Calculated properties

Compound, System, Functional, Remark, Result
"fluorinated anatase TiO2(001), with 4.7 terminal F per nm²", "etch step *TiF + HF(g) → *TiF-F + H (on 1 O) (HF splitting its H-F bond), 1.28 nm² cell", RPBE//r2SCAN+rVV10, not checked against measurements; a higher saddle may lie on the way; the saddle covers only a later part of the step; the saddle covers only part of the step, reverse barrier 0.67 eV
a Si dangling bond (backed by three C) near the interface of SiO2 on the polar faces of 4H-SiC, "0.8 Å into the 4H-SiC from interface 1, the Si face, (0001), of 4H-SiC against SiO2, total charge +1, reaction: Si-F → bare Si + F in a nearby bond", r2SCAN, one path at one site in one model; the bonds that change differ from those named; not checked against measurements, reverse barrier 1.94 eV
(101) face of α-cristobalite (SiO2) bearing 4.9 single silanols (≡Si–OH) per square nanometre, "reaction Ta-O-H* + SiH(NMe2)3 → Ta-O-SiH(NMe2)2* + HNMe2 (next cycle's ligand exchange; following O-H* + TaCl5 → O-TaCl4* + HCl and then O-TaCl4* + H2O → O-TaCl3(OH)* + HCl and then O-TaCl3(OH)* + H2O → O-TaCl2(OH)2* + HCl and then O-TaCl2(OH)2* + H2O → O-TaCl(OH)3* + HCl and then O-TaCl(OH)3* + H2O → O-Ta(OH)4* + HCl; the grafted Ta is bonded to one O and one OH of the surface), A_cell = 1.63 nm²", HSE06-D3(BJ)//r2SCAN+rVV10 with a ωB97M-V cluster correction, r2SCAN+rVV10 missed its lab check on barriers; a barrierless path may exist; a higher saddle may lie on the way; the saddle covers only a later part of the step; the saddle covers only part of the step, reverse barrier from the adsorbed products 0.56 eV
"OH/H-terminated AlN(10-10) (one OH per surface Al, one H per surface N)", "etch step *Al + *OH + HF(g) + NH3(g) → *Al-F + H2O(g) + NH3(g) (HF turning OH into H2O, with NH3 as the proton's relay), A_cell = 0.93 nm²", RPBE//r2SCAN+rVV10, "not checked against measurements; a higher saddle may lie on the way; the saddle covers only a later part of the step; the saddle covers only part of the step; the surface is metastable, as it has a lower form", reverse barrier from the adsorbed products 0.47 eV
V_O near the GeO2/Ge(001) interface, "5.1 Å into the amorphous GeO2 from interface 2, total charge 0, reaction: Ge-Ge + a free H atom → Ge• + H-Ge, or a bridge of H", HISS, one path at one site in one model; not checked against measurements, reverse barrier 2.40 eV
a Ga dangling bond (backed by two As and one O) near the interface of Al2O3 on cation-terminated In0.5Ga0.5As(001), "0.5 Å into the In0.5Ga0.5As from interface 2, the lower cation-terminated (001) face of In0.5Ga0.5As against Al2O3, total charge 0, reaction: Ga-H → bare Ga + H on a nearby anion", RPBE, one path at one site in one model; the products have a lower arrangement; not checked against measurements, "reverse barrier 0.26 eV; reaction energy, ΔE 0.62 eV"
bare NiO(100), "ligand transfer O* + SOCl2 → O-SOCl* + Cl*, which hands Cl to a top Ni atom (originally bonded to 5 O), 1.38 nm² cell", HSE06-D3(BJ)//r2SCAN+rVV10, not checked against measurements; a higher saddle may lie on the way; the saddle covers only a later part of the step; the saddle covers only part of the step; the saddle may be that of another motion, reverse barrier 0.12 eV
clean GaAs (111)A substrate with the (2×2) surface structure, "reaction GaCl3(g) → GaCl2* + Cl* (dissociative adsorption; GaCl2 goes to the As atom and Cl to the Ga atom) at two bonded surface atoms (bare Ga and bare As), in-plane supercell area 1.66 nm²", ωB97M-V//r2SCAN+rVV10, r2SCAN+rVV10 missed its lab check on barriers; other bonds change too, reverse barrier 0.74 eV
bare wurtzite ZnO(10-10), "reaction H2 → H* + H* (dissociative adsorption), A_cell = 1.34 nm²", HSE06-D3(BJ)//r2SCAN+rVV10, r2SCAN+rVV10 missed its lab check on barriers; a product with both H on O may be much lower, reverse barrier 0.42 eV
an N dangling bond (backed by two Si) near the interface of nitrided SiO2 on Si(110), "0.3 Å into the amorphous SiO2 from interface 2, total charge 0, reaction: N-H → bare N + H on a nearby anion", RPBE, one path at one site in one model; the end is hardly a minimum; not checked against measurements, "reverse barrier 0.04 eV; reaction energy, ΔE 2.10 eV"
uncovered (0001) face of alpha-phase Al2O3, "reaction BCl3 → BCl2* + Cl* (dissociative adsorption), in-plane supercell area 1.37 nm²", HSE06-D3(BJ)//r2SCAN+rVV10, r2SCAN+rVV10 missed its lab check on barriers; the product has a lower form, reverse barrier 0.15 eV
intact Zn-O bond near the interface of a-Al2O3 on ZnO(11-20), "0.1 Å into the ZnO from interface 1, total charge 0, reaction: Zn-O + H2 → Zn-H + H-O", r2SCAN, one path at one site in one model; not checked against measurements, reverse barrier 0.40 eV
amorphous Si3N4 with 4.3 × 10¹⁴ F/cm² and 4.3 × 10¹⁴ NH/cm², "etch step (*N)2(*NH)SiF + HF(g) → (*N)(*NH)SiF2 + *NH (HF breaking the Si-N back bond (to *N)), central Si with r(Si–F) = 1.59 Å and r(Si–N) = 1.69, 1.80, 1.84 Å before reaction, scissile bond 1.80 Å, A_cell = 1.16 nm²", RPBE//r2SCAN+rVV10, "r2SCAN+rVV10 missed its lab check on barriers; a ligand bridges two atoms, which the equation doesn't show; its edge-sharing tetrahedra may be unusually reactive; one patch of a glass that a learned potential made; one site of one small amorphous model; the surface is metastable, as it has a lower form", reverse barrier 0.82 eV
O vacancy near the interface of SiO2 on a Si0.75Ge0.25(001) layer strained to the Si lattice, "5.7 Å into the amorphous SiO2 from interface 1, total charge 0, reaction: Si-Si + HCl → Si-Cl + H-Si", HISS, "one path at one site in one model; an end point may not be fully relaxed; may include a change elsewhere in the stack; more than one step, with one saddle converged; not checked against measurements", reverse barrier 3.13 eV
RuAl(110) with 9.0 F per nm² on its terrace, "etch step *RuF3 + *F → RuF4(g) (the Ru is an adatom, and takes F from the terrace), 1.00 nm² slab cell", r2SCAN+rVV10, not checked against measurements; includes a rearrangement of the surface; its electronic state is in doubt; other bonds change too; r2SCAN+rVV10's magnetism here may be an artefact; the saddle may be that of another motion, reverse barrier from the adsorbed products 0.11 eV
clean AlAs(001)-c(4×4)β, "reaction PH2C(CH3)3(g) → PHC(CH3)3* + H* (dissociative adsorption) at the two atoms of one dimer (bare As and bare As), the dimer is the middle one of its block, 1.28 nm² cell", rev-vdW-DF2//r2SCAN+rVV10, r2SCAN+rVV10 missed its lab check on barriers; other bonds change too, reverse barrier 0.47 eV